{"compound": "splitting of chemisorbed CH3CH into adsorbed CH3C and a hydrogen adatom on Al-terminated NiAl(100)", "method": "harmonic transition-state theory on RPBE//rev-vdW-DF2", "log10 of the forward rate coefficient in s⁻¹ at 200 °C": -0.3, "log10 of the forward rate coefficient in s⁻¹ at 300 °C": 2.1, "log10 of the forward rate coefficient in s⁻¹ at 400 °C": 3.9, "log10 of the backward rate constant in site⁻¹ s⁻¹ at 300 °C and unit coverages": 0.9}
{"compound": "CC(O)CCHO* → CC(O)CCO* + H* on Ir(100)", "method": "harmonic transition-state theory on RPBE//rev-vdW-DF2", "log10 of the forward rate coefficient in s⁻¹ at 200 °C": 4.8, "log10 of the forward rate coefficient in s⁻¹ at 300 °C": 6.4, "log10 of the forward rate coefficient in s⁻¹ at 400 °C": 7.5, "log10 of the backward rate constant in site⁻¹ s⁻¹ at 300 °C and unit coverages": 3.3}
{"compound": "the reaction CH3CH2I* → C2H5* + I* on Rh(111) precovered with 5.0 I per nm²", "system": "1.01 nm² cell", "method": "harmonic transition-state theory on rev-vdW-DF2", "remark": "this method missed its lab check on clean surfaces' barriers", "log10 of the forward rate coefficient in s⁻¹ at 200 °C": 6.3, "log10 of the forward rate coefficient in s⁻¹ at 300 °C": 7.6, "log10 of the forward rate coefficient in s⁻¹ at 400 °C": 8.4, "log10 of the backward rate constant in site⁻¹ s⁻¹ at 300 °C and unit coverages": 5.1}
{"compound": "reaction ScCp3* → ScCp2* + (Cp)* on Al/Sc-terminated Al3Sc(111) precovered with 10.3 Sc per nm²", "system": "supercell area of 2.03 nm²", "method": "harmonic transition-state theory on rev-vdW-DF2", "remark": "this method missed its lab check on clean surfaces' barriers; an adsorbed state may be short-lived; it may split as it lands; the program warned about an electronic state; only an estimate, as no saddle converged; may be too fast, as any rise to the separated fragments isn't counted", "log10 of the forward rate coefficient in s⁻¹ at 200 °C": 9.1, "log10 of the forward rate coefficient in s⁻¹ at 300 °C": 9.8, "log10 of the forward rate coefficient in s⁻¹ at 400 °C": 10.4}
{"compound": "the reaction MoO2Br2* → MoO2Br* + Br* on Mo(110) precovered with 23.2 B per nm²", "system": "1.12 nm² cell", "method": "harmonic transition-state theory on RPBE//rev-vdW-DF2", "remark": "a ligand has nearly left the adsorbed molecule; the saddle has no imaginary mode on a rigid slab; may be too fast, as any rise to the separated fragments isn't counted", "log10 of the forward rate coefficient in s⁻¹ at 200 °C": 11.4, "log10 of the forward rate coefficient in s⁻¹ at 300 °C": 11.5, "log10 of the forward rate coefficient in s⁻¹ at 400 °C": 11.7}
{"compound": "the reaction Hf(NH)F* → Hf(HF)N* on Hf/N-terminated HfN(100)", "method": "harmonic transition-state theory on optB88-vdW//rev-vdW-DF2", "remark": "the same calculation in rev-vdW-DF2 missed its lab check on barriers; probably too high; no saddle, and the path may rise further; a reactant or product has no intact minimum", "log10 of the forward rate coefficient in s⁻¹ at 200 °C": -18.5, "log10 of the forward rate coefficient in s⁻¹ at 300 °C": -12.8, "log10 of the forward rate coefficient in s⁻¹ at 400 °C": -8.7}
{"compound": "reaction Ru(dmbd)(CO)2* → Ru(dmbd)(CO)* + CO* on Al/Ru-terminated RuAl(110)", "system": "dmbd: 2,3-dimethylbutadiene", "method": "harmonic transition-state theory on rev-vdW-DF2", "remark": "this method missed its lab check on barriers", "log10 of the forward rate coefficient in s⁻¹ at 200 °C": 10.5, "log10 of the forward rate coefficient in s⁻¹ at 300 °C": 11.0, "log10 of the forward rate coefficient in s⁻¹ at 400 °C": 11.4, "log10 of the backward rate constant in site⁻¹ s⁻¹ at 300 °C and unit coverages": 7.3}
{"compound": "the reaction ZrF4* + Si* → ZrF3* + SiF* on Si-terminated ZrSi2(021) (axes c < a < b)", "method": "harmonic transition-state theory on rev-vdW-DF2", "remark": "this method missed its lab check on barriers; the saddle is only one stage's, and another may be higher; DFT didn't follow the whole path", "log10 of the site-normalized forward rate constant in s⁻¹ at unit coverages, 200 °C": 6.6, "log10 of the site-normalized forward rate constant in s⁻¹ at unit coverages, 300 °C": 7.9, "log10 of the site-normalized forward rate constant in s⁻¹ at unit coverages, 400 °C": 8.9, "log10 of the backward rate constant in site⁻¹ s⁻¹ at 300 °C and unit coverages": 5.7}
{"compound": "the reaction SiClCH3* → SiCH3* + Cl* on Ni/Si-terminated NiSi(010) (axes b < a < c)", "method": "harmonic transition-state theory on optB88-vdW//rev-vdW-DF2", "remark": "the same calculation in rev-vdW-DF2 missed its lab check on barriers; the surface itself rearranges; the barrier may be too low, as DFT didn't follow the whole path", "log10 of the forward rate coefficient in s⁻¹ at 200 °C": 8.3, "log10 of the forward rate coefficient in s⁻¹ at 300 °C": 9.1, "log10 of the forward rate coefficient in s⁻¹ at 400 °C": 9.6, "log10 of the backward rate constant in site⁻¹ s⁻¹ at 300 °C and unit coverages": 6.5}
{"compound": "reaction Ru(C2H5)Cp(CO)2* + O* → Ru(C2H5)(CO)2* + cyclo[CH(O)CHCHCHCH]* on Ru(10-11)", "method": "harmonic transition-state theory on rev-vdW-DF2", "remark": "this method missed its lab check on barriers; the saddle is only one stage's, and another may be higher; the barrier may be far too high, as the path may not begin at the reactant's lowest pose; DFT didn't follow the whole path", "log10 of the site-normalized forward rate constant in s⁻¹ at unit coverages, 200 °C": -1.7, "log10 of the site-normalized forward rate constant in s⁻¹ at unit coverages, 300 °C": 0.8, "log10 of the site-normalized forward rate constant in s⁻¹ at unit coverages, 400 °C": 2.6, "log10 of the backward rate constant in site⁻¹ s⁻¹ at 300 °C and unit coverages": -1.4}
{"compound": "the reaction Cu(hfac)(vtms)* → Cu(CF3C(O)CC(CF3)O)(vtms)* + H* on Al-terminated θ-CuAl2(001) precovered with 13.7 H per nm²", "system": "1.83 nm² cell, hfac: hexafluoroacetylacetonate, vtms: vinyltrimethylsilane, SiC5H12", "method": "harmonic transition-state theory on rev-vdW-DF2", "remark": "this method missed its lab check on clean surfaces' barriers; the surface itself rearranges; the layer rearranges into a higher form than its reference, and a lower one may exist; it may split as it lands; the barrier may be far too high, as the path may not begin at the reactant's lowest pose; may include a further rebuilding of the surface; may be too fast, as any rise to the separated fragments isn't counted", "log10 of the forward rate coefficient in s⁻¹ at 200 °C": -18.1, "log10 of the forward rate coefficient in s⁻¹ at 300 °C": -12.6, "log10 of the forward rate coefficient in s⁻¹ at 400 °C": -8.8}
{"compound": "the reaction SiH3Cl* → SiH3* + Cl* on Si-terminated tetragonal MoSi2(112) precovered with 5.6 I per nm²", "system": "1.24 nm² cell", "method": "harmonic transition-state theory on r²SCAN+rVV10//rev-vdW-DF2", "remark": "the same calculation in rev-vdW-DF2 missed its lab check on clean surfaces' barriers; the surface itself rearranges; the barrier may be too high, as the path starts above the reactants' lowest state; the layer rearranges into a higher form than its reference, and a lower one may exist; the search may have missed a lower arrangement of the layer", "log10 of the forward rate coefficient in s⁻¹ at 200 °C": -5.5, "log10 of the forward rate coefficient in s⁻¹ at 300 °C": -2.6, "log10 of the forward rate coefficient in s⁻¹ at 400 °C": -0.6, "log10 of the backward rate constant in site⁻¹ s⁻¹ at 300 °C and unit coverages": 0.2}
{"compound": "surface reaction CH2CH2NCH2_ads → C2H4_ads + CH2N_ads on Ni2Al3(10-11), Al termination", "method": "harmonic transition-state theory on rev-vdW-DF2", "remark": "this method missed its lab check on barriers", "log10 of the forward rate coefficient in s⁻¹ at 200 °C": 4.2, "log10 of the forward rate coefficient in s⁻¹ at 300 °C": 6.0, "log10 of the forward rate coefficient in s⁻¹ at 400 °C": 7.2, "log10 of the backward rate constant in site⁻¹ s⁻¹ at 300 °C and unit coverages": -2.3}
{"compound": "PtF6* → PtF5* + F* on Si-terminated PtSi(011) (b < a < c) with 5.7 Cl nm⁻² preadsorbed", "system": "supercell area of 1.58 nm²", "method": "harmonic transition-state theory on optB88-vdW//rev-vdW-DF2", "remark": "the same calculation in rev-vdW-DF2 missed its lab check on clean surfaces' barriers; the surface itself rearranges; the layer rearranges into a higher form than its reference, and a lower one may exist; an adsorbed state may be short-lived; no saddle, as the path falls straight to the products; may be too fast, as any rise to the separated fragments isn't counted; further bonds break past the saddle", "log10 of the forward rate coefficient in s⁻¹ at 200 °C": 13.0, "log10 of the forward rate coefficient in s⁻¹ at 300 °C": 13.1, "log10 of the forward rate coefficient in s⁻¹ at 400 °C": 13.1}
{"compound": "surface reaction CH3C(CH)NH2_ads → CH3C(C)NH2_ads + H_ads on CoSi2(110), Co/Si termination", "method": "harmonic transition-state theory on optB88-vdW//rev-vdW-DF2", "remark": "the same calculation in rev-vdW-DF2 missed its lab check on barriers", "log10 of the forward rate coefficient in s⁻¹ at 200 °C": 2.9, "log10 of the forward rate coefficient in s⁻¹ at 300 °C": 5.1, "log10 of the forward rate coefficient in s⁻¹ at 400 °C": 6.6, "log10 of the backward rate constant in site⁻¹ s⁻¹ at 300 °C and unit coverages": 6.0}
{"compound": "AlHI(ads) → AlH(ads) + I(ads) on Al/Cu-terminated η2-CuAl(001) in the b < c < a axis setting", "method": "harmonic transition-state theory on rev-vdW-DF2", "remark": "this method missed its lab check on barriers", "log10 of the forward rate coefficient in s⁻¹ at 200 °C": 9.6, "log10 of the forward rate coefficient in s⁻¹ at 300 °C": 10.1, "log10 of the forward rate coefficient in s⁻¹ at 400 °C": 10.4, "log10 of the backward rate constant in site⁻¹ s⁻¹ at 300 °C and unit coverages": 8.3}
{"compound": "the reaction SiClN(C(CH3)(NCH3))(CH3)* → Me-amd* + SiCl* on Sc/Si-terminated ScSi(010) (axes c < a < b)", "system": "Me-amd: N,N'-dimethylacetamidinate", "method": "harmonic transition-state theory on r²SCAN+rVV10//rev-vdW-DF2", "remark": "the same calculation in rev-vdW-DF2 missed its lab check on barriers; the barrier may be far too high, as the path may not begin at the reactant's lowest pose", "log10 of the forward rate coefficient in s⁻¹ at 200 °C": 6.6, "log10 of the forward rate coefficient in s⁻¹ at 300 °C": 7.8}
{"compound": "SiH3Cl* → SiH3* + Cl* on I-precovered, Si-terminated TaSi2(10-12) (6.5 I/nm²)", "system": "supercell area of 1.53 nm²", "method": "harmonic transition-state theory on optB88-vdW//rev-vdW-DF2", "remark": "the same calculation in rev-vdW-DF2 missed its lab check on clean surfaces' barriers; the surface itself rearranges; an adsorbed state may be short-lived; the barrier may be far too high, as the path may not begin at the reactant's lowest pose; the search may have missed a lower arrangement of the layer", "log10 of the forward rate coefficient in s⁻¹ at 200 °C": -9.6, "log10 of the forward rate coefficient in s⁻¹ at 300 °C": -6.2, "log10 of the forward rate coefficient in s⁻¹ at 400 °C": -3.7}
{"compound": "reaction TaH3Cp2* + H* → TaH2Cp2* + H2* on N-terminated ε-TaN(10-11)", "method": "harmonic transition-state theory on r²SCAN+rVV10//rev-vdW-DF2", "remark": "the same calculation in rev-vdW-DF2 missed its lab check on barriers; an adsorbate's ring lies on the surface, and has nearly left its metal; the barrier may be far too high, as the path may not begin at the reactant's lowest pose; no saddle, and the path may rise further; a reactant or product has no intact minimum", "log10 of the site-normalized forward rate constant in s⁻¹ at unit coverages, 200 °C": -19.5, "log10 of the site-normalized forward rate constant in s⁻¹ at unit coverages, 300 °C": -13.5, "log10 of the site-normalized forward rate constant in s⁻¹ at unit coverages, 400 °C": -9.3}
{"compound": "SiF2CH3(ads) → SiFCH3(ads) + F(ads) on HfSi(210) (Si termination, b < c < a setting)", "method": "harmonic transition-state theory on r²SCAN+rVV10//rev-vdW-DF2", "remark": "the same calculation in rev-vdW-DF2 missed its lab check on barriers", "log10 of the forward rate coefficient in s⁻¹ at 200 °C": 9.8, "log10 of the forward rate coefficient in s⁻¹ at 300 °C": 10.4, "log10 of the forward rate coefficient in s⁻¹ at 400 °C": 10.8, "log10 of the backward rate constant in site⁻¹ s⁻¹ at 300 °C and unit coverages": 8.9}
{"compound": "dissociation of adsorbed H2 into 2 adsorbed H on Si-terminated tetragonal WSi2(112) precovered with O at 12.1 atoms/nm²", "system": "supercell area of 1.24 nm²", "method": "harmonic transition-state theory on rev-vdW-DF2", "remark": "this method missed its lab check on clean surfaces' barriers; the surface itself rearranges; the barrier may be too high, as the path starts above the reactants' lowest state; the layer rearranges into a higher form than its reference, and a lower one may exist; may include a further rebuilding of the surface", "log10 of the forward rate coefficient in s⁻¹ at 200 °C": 1.4, "log10 of the forward rate coefficient in s⁻¹ at 300 °C": 3.0, "log10 of the forward rate coefficient in s⁻¹ at 400 °C": 4.0}
{"compound": "reaction AlH3(N(CH3)3)* → AlH2(N(CH3)3)* + H* on Al-terminated Al3Ti(110) precovered with 3.6 CH3CH(CH3)O per nm²", "system": "supercell area of 1.4 nm²", "method": "harmonic transition-state theory on rev-vdW-DF2", "remark": "this method missed its lab check on clean surfaces' barriers; the layer rearranges into a higher form than its reference, and a lower one may exist; may be too fast, as any rise to the separated fragments isn't counted", "log10 of the forward rate coefficient in s⁻¹ at 200 °C": 13.0, "log10 of the forward rate coefficient in s⁻¹ at 300 °C": 13.1, "log10 of the forward rate coefficient in s⁻¹ at 400 °C": 13.1, "log10 of the reactive sticking probability at 300 °C, assuming no blocking by the layer": -0.1}
{"compound": "splitting of chemisorbed SiFCH3 into adsorbed SiCH3 and a fluorine adatom on Si-terminated Mo5Si3(110)", "method": "harmonic transition-state theory on rev-vdW-DF2", "remark": "this method missed its lab check on barriers", "log10 of the forward rate coefficient in s⁻¹ at 200 °C": 4.6, "log10 of the forward rate coefficient in s⁻¹ at 300 °C": 6.0, "log10 of the forward rate coefficient in s⁻¹ at 400 °C": 7.0, "log10 of the backward rate constant in site⁻¹ s⁻¹ at 300 °C and unit coverages": 8.5}